First-principles data

ordered RhAsTe0.75Se0.25 [R3, #146] was studied in r2SCAN, where its bulk modulus B0 equals 131 GPa.
Within HSE06, a Ge substitutional on In in thortveitite-type In2Si2O7 (1 in 6) is found to have a substitutional energy of 2.59 eV.
Al5B20CN24 [P1, #1] was studied in r2SCAN, where its max. atomic spin moment ms equals 0.310 Bohr magnetons.
I substituting for Te (next to 1 Ag and 2 In) in AgIn5Te8 [P-42m] (1 in 16) was studied in LDA (remark: doubtful: it includes the strain energy of another functional's geometry), where its substitutional energy equals -0.26 eV.
Within LDA, Fe3Al [P4/mmm, #123] is found to have an electronic DOS in a window of about ±0.4 eV centered on the Fermi energy of 0.895 states/eV per atom, a spin polarisation near the Fermi level of -38.79 % and a max. atomic spin moment ms of 2.511 Bohr magnetons. Experiment gives Fe3Al (bcc, CsCl superlattice) an ordered moment of 2.14 μB (for Fe, Fe II site).
Hf6CoPd2 [Amm2, #38] was studied in r2SCAN+rVV10, where its calculated band gap equals 0.00 eV.
Within r2SCAN, Zr substituting for Sc (site 2 of 5) in Sc2Te3 [P-1] (1 in 16) is found to have a lattice constant a of 7.160 Å, a b lattice parameter of 7.167 Å, a lattice constant c of 13.81 Å, a mean dopant–neighbour distance over the 6 closest atoms of 2.920 Å and a change in cell volume per atom of -0.562 %.
Within r2SCAN, Hg substituting for Ga in D03 Fe3Ga [Fm-3m] (12.5% Hg) (remark: doubtful: the average over energy may be far from the value at the Fermi level itself, and can even change the other way) is found to have an electronic DOS in a window of about ±0.4 eV centered on the Fermi energy of 0.747 states/eV per atom and a spin polarisation near the Fermi level of -55.96 %.